Calculated properties

Q: What does PET-OMat-S (machine-learned potential) give for RbK3SeTe4 (space group Imm2, #44) ((001) in-plane biaxial strain of -1.5%)?
A: The strain energy per atom is 1.614 meV/atom and the mean in-plane stress σ_∥ (positive = tensile) is -0.414 GPa.

Task: estimate the PET-OMat-S (machine-learned potential) result for ordered Ga0.75Al0.25N (space group R-3m, #166) ((0001)-plane biaxial strain: +1.5%, cell clamped out of plane).
Answer: strain energy per atom 7.398 meV/atom and mean in-plane stress σ_∥ (positive = tensile) 8.156 GPa

Q: What does PBE+D3(BJ) give for ordered In0.5Ga0.5Se0.75Te0.25 (space group P3m1, #156) ((0001)-plane biaxial strain: -4.5%, cell clamped out of plane)?
A: The strain energy per atom is 37.61 meV/atom and the mean in-plane stress σ_∥ (positive = tensile) is -5.126 GPa.

Task: estimate the MACE-MPA-0 (machine-learned potential) result for Zn2Be (space group Amm2, #38) ((100) in-plane biaxial strain of +1%).
Answer: strain energy per atom 0.917 meV/atom and mean in-plane stress σ_∥ (positive = tensile) 1.170 GPa

Task: estimate the PBEsol result for ordered In0.75Ga0.25N (space group P-43m, #215) ((001) in-plane biaxial strain of +0.75%).
Answer: strain energy per atom 0.661 meV/atom and mean in-plane stress σ_∥ (positive = tensile) 1.105 GPa

Q: What does MACE-MPA-0 (machine-learned potential) give for Sr2HfRuO6 (space group I4/m) (-1% biaxial strain in the (001) plane)?
A: The strain energy per atom is 2.136 meV/atom and the mean in-plane stress σ_∥ (positive = tensile) is -2.601 GPa.

Q: What does MACE-MPA-0 (machine-learned potential) give for SnHfO4 (space group Cmmm, #65) (under uniaxial strain of +1% in the [010] direction)?
A: The strain energy per atom is 1.371 meV/atom and the uniaxial stress (+ tensile, − compressive) is 3.426 GPa.

Task: estimate the GFN1-xTB (tight binding) result for ordered In0.5Ga0.5P (space group P3m1, #156) (under uniaxial strain of +3% in the [11-20] direction, other dimensions fixed).
Answer: strain energy per atom 7.264 meV/atom and uniaxial stress (+ tensile, − compressive) 3.153 GPa

Task: estimate the PBE+D3(BJ) result for ordered InSe0.5S0.5 (space group P-6m2, #187) ((0001)-plane biaxial strain: +1.5%, cell clamped out of plane).
Answer: strain energy per atom 3.313 meV/atom and mean in-plane stress σ_∥ (positive = tensile) 1.262 GPa

Q: What does PBEsol give for NbHf3O8 (space group Amm2, #38) (under uniaxial strain of -2% in the [010] direction)?
A: The strain energy per atom is 3.534 meV/atom and the uniaxial stress (+ tensile, − compressive) is -5.154 GPa.

Task: estimate the MACE-MPA-0 (machine-learned potential) result for ordered Hf0.5Zr0.5GeO4 (space group I-4, #82) (under uniaxial strain of -1.5% in the [110] direction, other dimensions fixed).
Answer: strain energy per atom 2.940 meV/atom and uniaxial stress (+ tensile, − compressive) -5.817 GPa

Task: estimate the PBE+D4 result for GaBP2 (space group R3m, #160) ((0001) in-plane biaxial strain of +2%).
Answer: strain energy per atom 9.003 meV/atom and mean in-plane stress σ_∥ (positive = tensile) 4.418 GPa

Q: What does PET-OMat-S (machine-learned potential) give for yttrium metaborate (space group Ibam, #72) ((100) in-plane biaxial strain of -2.4%)?
A: The strain energy per atom is 14.71 meV/atom and the mean in-plane stress σ_∥ (positive = tensile) is -10.22 GPa.

Task: estimate the WC result for tetragonal barium titanium oxide (space group P4mm, #99) ((100) in-plane biaxial strain of +0.5%).
Answer: strain energy per atom 0.510 meV/atom and mean in-plane stress σ_∥ (positive = tensile) 1.244 GPa

Task: estimate the MACE-MPA-0 (machine-learned potential) result for Mo3Nb3C4 (space group P4mm, #99) ((001) in-plane biaxial strain of +1.6%).
Answer: strain energy per atom 10.80 meV/atom and mean in-plane stress σ_∥ (positive = tensile) 8.496 GPa

Task: estimate the PET-OMAD-S (machine-learned potential) result for strontium digallide (space group P6/mmm, #191) (under uniaxial strain of +1.6% in the [1-100] direction, other dimensions fixed).
Answer: strain energy per atom 1.803 meV/atom and uniaxial stress (+ tensile, − compressive) 1.413 GPa

Task: estimate the PBE result for a 2D form of Sn2HfSSe5 (uniaxially strained by +1% along a shortest lattice vector, transverse dimensions unchanged).
Answer: strain energy per atom 0.800 meV/atom and 2D uniaxial stress σ (positive in tension) 0.628 N/m

Task: estimate the r²SCAN result for a 2D form of SnSSe (strained -1.2% along both in-plane axes).
Answer: strain energy per atom 3.687 meV/atom and mean normal membrane stress (tension positive) -1.168 N/m

Q: What does CHGNet 0.3.0 (machine-learned potential) give for ordered Ga0.75Al0.25Sb0.75As0.25 (space group Amm2, #38) ((001) in-plane biaxial strain of -1.2%)?
A: The strain energy per atom is 0.686 meV/atom and the mean in-plane stress σ_∥ (positive = tensile) is -0.313 GPa.

Q: What does GFN1-xTB (tight binding) give for ordered Ge0.8Si0.2 (space group Imma, #74) ((001)-plane biaxial strain: +3%, cell clamped out of plane)?
A: The strain energy per atom is 19.80 meV/atom and the mean in-plane stress σ_∥ (positive = tensile) is 4.045 GPa.

Task: estimate the PBE result for ordered Mg0.5Zn0.5O (space group P3m1, #156) ((11-20)-plane biaxial strain: +1.5%, cell clamped out of plane).
Answer: strain energy per atom 4.307 meV/atom and mean in-plane stress σ_∥ (positive = tensile) 3.816 GPa

Q: What does PET-OMat-S (machine-learned potential) give for HInO2 (space group Pmn21, #31) ((001) in-plane biaxial strain of -2.4%)?
A: The strain energy per atom is 8.405 meV/atom and the mean in-plane stress σ_∥ (positive = tensile) is -5.592 GPa.

Q: What does r²SCAN+D4 give for willemite-II trisilicon tetranitride (shear strain of +1.12% between the [001] and [110] directions)?
A: The strain energy per atom is 0.882 meV/atom and the shear stress is 2.632 GPa.

Task: estimate the WC result for a 2D form of Sn2CO2 (strained +3% along both in-plane axes).
Answer: strain energy per atom 14.93 meV/atom and mean normal membrane stress (tension positive) 3.072 N/m

Q: What does PET-MAD-S 1.6 (machine-learned potential) give for ordered AlTa0.5Nb0.5O4 (space group Cm, #8) (under uniaxial strain of +3% in the [100] direction, other dimensions fixed)?
A: The strain energy per atom is 7.926 meV/atom and the uniaxial stress (+ tensile, − compressive) is 6.747 GPa.

Task: estimate the PBE+D3(BJ) result for rutile zinc difluoride (space group P42/mnm, #136) (shear strain of +1.5% between the [001] and [100] directions).
Answer: strain energy per atom 0.292 meV/atom and shear stress 0.503 GPa

Q: What does CHGNet 0.3.0 (machine-learned potential) give for rutile magnesium difluoride (space group P42/mnm, #136) ((001) in-plane biaxial strain of +1.6%)?
A: The strain energy per atom is 2.517 meV/atom and the mean in-plane stress σ_∥ (positive = tensile) is 2.232 GPa.

Q: What does PET-OMAD-S+D3(BJ) (machine-learned potential) give for Zn2MgS2Se (space group P3m1, #156) ((0001) in-plane biaxial strain of -3%)?
A: The strain energy per atom is 15.55 meV/atom and the mean in-plane stress σ_∥ (positive = tensile) is -4.108 GPa.

Task: estimate the PET-OMat-S (machine-learned potential) result for ordered Sc0.5In0.25Ga0.25N (space group P21/m, #11) ((001) in-plane biaxial strain of -1.6%).
Answer: strain energy per atom 7.827 meV/atom and mean in-plane stress σ_∥ (positive = tensile) -6.989 GPa

Q: What does Tersoff (force field) give for ordered Si0.5Ge0.5 (space group I-4m2, #119) (under uniaxial strain of +2% in the [110] direction)?
A: The strain energy per atom is 2.866 meV/atom and the uniaxial stress (+ tensile, − compressive) is 2.162 GPa.

Task: estimate the PW91 result for SnSiO4 (space group Cmmm) (+1.5% biaxial strain in the (010) plane).
Answer: strain energy per atom 9.221 meV/atom and mean in-plane stress σ_∥ (positive = tensile) 9.093 GPa

Q: What does WC give for NiS (space group Fm-3m) (+1% biaxial strain in the (001) plane, other dimensions held) (remark: doubtful: it includes the strain energy of another functional's geometry)?
A: The strain energy per atom is 1.585 meV/atom.